[TPSS] In2Al2AsBi3 in No. 115: V/N = 33.1 A^3/atom